* Pd deposited on Rh(100) at 410 K and 0.2 ML/s: VASP (PBE) activation energy for terrace diffusion 0.694 eV, step-descent barrier 0.729 eV, log₁₀ of the island number density in cm⁻² 12.59, exposed seed fraction at a nominal coverage of 1 ML 19.8 %, fraction of atoms that exchange places with seed atoms 0.0 %
* Hg2Cd3Cl10 (R-3m): r²SCAN+rVV10 total magnetic moment per atom 0.00 μB per atom
* Y₃Si₅/Si interface with 1/3 ML Ga in plane 1 and a doping concentration of 2.5 × 10²⁰ cm⁻³: GGA-PBEsol work of separation W_sep 2.95 J/m^2
* Be center in Al₂₆Ga₁₀N₃₆: HSE06 with charge correction, and PBE+U band edges corrected to HSE06 trap level above the valence band edge 0.9090 eV, PL emission energy 2.84 eV